| Crystal | Symmetry | Functional | Remark | Theoretical density [g/cm3] | experiment |
|---|---|---|---|---|---|
| Ba2SrPd4Sb3 | P-4m2 | r²SCAN+rVV10 | - | 7.57 | - |
| Ag3InTiS4 | P-43m | r²SCAN+rVV10 | elastically unstable | 4.54 | - |
| AgIn6Ga2 | C2/m | r2SCAN | - | 7.20 | - |
| LiPrSn2 | Cmcm | r2SCAN | - | 6.50 | - |
| C24H10N2Na2O18Zn4 | C2/m | r²SCAN+rVV10 | - | 2.37 | - |
| C10H14Cu2N4O8 | P-1 | r²SCAN+rVV10 | - | 2.18 | - |
| CrHfF6 | I4/mmm | r²SCAN+U | - | 4.13 | - |
| Sr2Ir3AuSb4 | P-4m2 | r2SCAN | - | 10.4 | - |
| Mn6VO12 | R-3 | r²SCAN+U | - | 5.06 | - |
| BaFeCoAs2 | I-4m2 | r2SCAN | - | 6.43 | - |
| Sc12Ni6Ge | Im-3 | r2SCAN | - | 4.48 | - |
| BaTa2F11 | Ibam | r2SCAN | - | 4.98 | - |
| Sm2Co7B3 | P6/mmm | r2SCAN | - | 8.78 | - |
| strontium zirconium trioxide (SrZrO3) | R-3c | r2SCAN | - | 5.40 | SrZrO3 (Pnma): density 5.45 g/cm³ |
| C12H9CoO4 | C2/c | r²SCAN+rVV10 | - | 1.95 | - |
| AgCd2GaSe2S2 | Pm | r²SCAN+rVV10 | - | 5.18 | - |
| Y2InSn2 | P4/mbm | r2SCAN | elastically unstable | 6.53 | - |
| Ba3CuSb2O9 | C2/m | r2SCAN | elastically unstable | 6.99 | - |
| Ba2Ca2Mg3 | Cmmm | r2SCAN | - | 2.57 | - |
| BaUSi2O8 | Cmcm | r2SCAN | - | 5.19 | - |
| SrRhPdSn2 | P4/nmm | r2SCAN | - | 7.79 | - |
| W3Se4S2 | P-6m2 | r²SCAN+rVV10 | - | 8.44 | - |
| Zr4MnNi | I422 | r2SCAN | elastically unstable | 6.90 | - |
| Sr2SeO5 | I4mm | r2SCAN | - | 4.67 | - |